First-principles data

Ta2RuAl (space group I4/mmm) / r2SCAN meta-GGA (remark: without LO-TO splitting) / highest-frequency Γ mode without LO–TO splitting: 348 1/cm
ordered Al0.25In0.75P (space group P-43m) / GGA-PBEsol / volume: 24.0 Å3/atom
delafossite CuInO2 / r2SCAN meta-GGA / calculated energy band gap: 0.68 eV
Mg2SiO4 (space group Fd-3m) / GGA-PBEsol / wavenumber of the lowest-lying optical phonon at the Brillouin zone centre (negative if imaginary): 201.9 1/cm / direction-averaged lattice contribution to the thermal conductivity at 300 K: 31.34 W/(m·K) / direction-averaged lattice contribution to the thermal conductivity at 300 K with every element isotopically pure: 32.27 W/(m·K); vs measured: Mg2SiO4 (forsterite, Pnma): thermal conductivity = 3.3 W/(m K) (ceramic)